First-principles data

Formula; System; Method; Remark; 298 K enthalpy referenced to the isolated reactants [kJ/mol]
exit-channel complex of the protolysis Hf(CH3O)4(g) + HCOOH(g) → Hf(CH3O)3(HCOO)(g) + CH3OH(g); singlet state; PW6B95-D3(BJ)//ωB97X-D3(BJ); not checked against measurements; -96.7
product complex of the gas-phase protolysis NiCp(NO) + HCl → NiCl(NO) + CpH; singlet state; ωB97M-V//ωB97X-D3(BJ); "not checked against measurements; spin-contaminated"; -11.8
the product complex of the gas-phase ligand exchange PtH2(MeCp)(CH3) + AlH3 → PtH3(MeCp) + AlH2(CH3); singlet; PW6B95-D3(BJ)//ωB97X-D3(BJ); not checked against measurements; -124.1
reactant complex of the gas-phase protolysis Co(tmeda)Cl2 + (CH3)2NNH2 → Co(CH3N(CH3)NH)(tmeda)Cl + HCl; "quartet; tmeda: tetramethylethylenediamine"; PBE0-D3(BJ)//ωB97X-D3(BJ); not checked against measurements; -62.0
exit-channel complex of the protolysis TaH(CH3O)4(g) + H2(g) → TaH2(CH3O)3(g) + CH3OH(g); singlet state; PW6B95-D3(BJ)//ωB97X-D3(BJ); not checked against measurements; 88.1
the product complex of the gas-phase protolysis Hf(N(CH3)2)4 + CH3OH → Hf(N(CH3)2)3(CH3O) + HN(CH3)2; singlet; PW6B95-D3(BJ)//ωB97X-D3(BJ); not checked against measurements; -134.4
the reactant complex of the gas-phase protolysis Al(CH3O)Cl2 + CH3OH → Al(CH3O)2Cl + HCl; singlet; r²SCAN-D4//ωB97X-D3(BJ); not checked against measurements; -121.5
reactant complex of the gas-phase protolysis WHCp2I + HI → WCp2I2 + H2; singlet state; PW6B95-D3(BJ)//ωB97X-D3(BJ); not checked against measurements; -23.0
product complex of the gas-phase silylation Ru(acac)2(CO)2 + SiH2Cl2 → Ru(SiHCl2)(acac)(CO)2 + Hacac; "singlet; Hacac: acetylacetone (enol), acac: acetylacetonate"; ωB97M-V//ωB97X-D3(BJ); not checked against measurements; -75.0
the product complex of the gas-phase ligand exchange HfF4 + SiCl(CH3)3 → HfClF3 + SiF(CH3)3; singlet; PBE0-D3(BJ)//ωB97X-D3(BJ); not checked against measurements; -72.5
pre-reactive complex for gas-phase ligand exchange between HfH3Cl and AlH3 to form HfH4 and AlH2Cl; singlet state; ωB97M-V//ωB97X-D3(BJ); not checked against measurements; -173.0
the reactant complex of the gas-phase protolysis Ta(OH)2I3 + H2O → Ta(OH)3I2 + HI; singlet; r²SCAN-D4//ωB97X-D3(BJ); not checked against measurements; -56.8
prereactive complex in the gas-phase abstraction reaction of Ta(CH3O)5 with OH forming Ta(CH3O)4(HCHO) and H2O; spin multiplicity 2; PW6B95-D3(BJ)//ωB97X-D3(BJ); not checked against measurements; -105.8
product complex for the gas-phase ligand-exchange reaction RhF6 + SiCl4 → RhClF5 + SiCl3F; quartet spin state; PW6B95-D3(BJ)//ωB97X-D3(BJ); not checked against measurements; -139.3
product complex of the gas-phase protolysis Rh(EtCp)(chd) + HCl → Rh(chd)Cl + EtCpH; "singlet; EtCpH: 1-ethylcyclopentadiene, chd: 1,3-cyclohexadiene"; PW6B95-D3(BJ)//ωB97X-D3(BJ); not checked against measurements; -12.4
precursor complex for gas-phase oxidative addition, Ir(Me-amd)(CO) + H2O → IrH(Me-amd)(OH)(CO); "singlet; Me-amd: N,N'-dimethylacetamidinate"; PW6B95-D3(BJ)//ωB97X-D3(BJ); not checked against measurements; -96.1
gas-phase adduct of RhCl(CO)2 with Cl2 preceding oxidative addition to form RhCl3(CO)2; singlet state; r²SCAN-D4//ωB97X-D3(BJ); not checked against measurements; -73.8
an intermediate of the gas-phase ligand exchange Ti(CH3CH(CH3)O)4 + BH3 → TiH(CH3CH(CH3)O)3 + BH2OCH(CH3)2; singlet, with both the old and the new bonds; PBE0-D3(BJ)//ωB97X-D3(BJ); not checked against measurements; -127.0
reactant complex of the gas-phase abstraction Rh(MeCp)(chd) + Cl → Rh(cyclo[C(CH2)CHCHCHCH])(chd) + HCl; "doublet; chd: 1,3-cyclohexadiene"; r²SCAN-D4//ωB97X-D3(BJ); not checked against measurements; -200.2
an intermediate of the gas-phase ligand exchange Ru(CH2CHCH2)2(cod) + BH3 → RuH(CH2CHCH2)(cod) + BH2CH2CHCH2; "singlet, with both the old and the new bonds; cod: 1,5-cyclooctadiene"; r²SCAN-D4//ωB97X-D3(BJ); not checked against measurements; -87.9
product complex of the gas-phase protolysis Ni(CH2CHCH2)Cp + CH3SH → Ni(CH2CHCH2)(CH3S) + CpH; singlet state; PW6B95-D3(BJ)//ωB97X-D3(BJ); not checked against measurements; 15.2
product complex of the gas-phase reaction Ru(dmpd)2 + Si(NH2)4 → Ru(dmpd)(NH2) + Si(NH2)3(CH(C(CH2)(CH3))2); "singlet; second reactant: a molecular model of an amino group; surface modeled: silicon nitride; dmpd: 2,4-dimethylpentadienyl"; PBE0-D3(BJ)//ωB97X-D3(BJ); not checked against measurements; 137.6
the product complex of the gas-phase ligand exchange ReCl5 + Zn(C2H5)2 → Re(C2H5)Cl4 + Zn(C2H5)Cl; triplet; PW6B95-D3(BJ)//ωB97X-D3(BJ); "not checked against measurements; strong spin-orbit coupling is left out"; -196.0
reactant complex of the gas-phase oxygen transfer Cu(hfac) + N2O → CuO(hfac) + N2; "singlet; hfac: hexafluoroacetylacetonate"; PW6B95-D3(BJ)//ωB97X-D3(BJ); not checked against measurements; -70.1